DFT results

With r²SCAN, we obtain for a (001) slab of IrSb₂ in P2₁/c, monoclinic a γ_surf of 1.09 J/m^2. With r²SCAN, we obtain for a (210) slab of Fe₄ZrY in F4̄3m, cubic a γ_surf of 2.03 J/m^2. With r²SCAN, we obtain for a (100) slab of Co₂GeP in P2₁/c, monoclinic (no spin) a γ_surf of 1.84 J/m^2. Calculations on a (110) slab of RuWTa₂ in Fm3̄m, cubic with r²SCAN yield a γ_surf of 3.13 J/m^2.